First-principles data

r2SCAN predicts that a C dangling bond (backed by three Si) with added F near the interface of SiO2 on the polar faces of 4H-SiC (model 3) (0.9 Å into the 4H-SiC from interface 2, the C face, (000-1), of 4H-SiC against SiO2) (remark: one site in one model; the site was built around H, so may be tight; a lower structure may be missing; not checked against measurements) has a dissociation energy to interstitial F 7.1 Å inside the 4H-SiC, Fermi level at the top of the 4H-SiC valence band of 3.96 eV, a binding energy of F (positive for bound) referenced to the F interstitial 7.1 Å deep in 4H-SiC, E$_{F}$ at midgap of 4H-SiC of 3.76 eV and a binding energy of F (positive for bound) referenced to the F interstitial 7.1 Å deep in 4H-SiC, E$_{F}$ at the conduction-band minimum of 4H-SiC of 1.26 eV.